{"compound": "Fr2CeAgBr6", "space_group": "Fm-3m", "method": "r²SCAN+U", "distance to the convex hull [meV atom⁻¹]": 0.0, "mass per unit volume [g/cm^3]": 5.12}
{"compound": "Ti2Pd3Au", "space_group": "P4mm", "method": "r2SCAN", "compression modulus [GPa]": 179}